First-principles data

AuIn4 (Ccce), +1.5% shear strain between [001] and [010]; PBEsol; DOS near EF (about ±0.2 eV): 0.379 states/eV per atom; strain-induced change in total energy: 0.120 meV atom⁻¹; shear stress τ: 0.098 GPa
IrCo2Ni (P3m1); r²SCAN; DOS near EF (about ±0.2 eV): 0.858 states/eV per atom; average vF: 3.285 10⁵ m/s; spin polarization around the Fermi energy: -47.62 %; largest atomic spin magnetic moment: 1.936 μ_B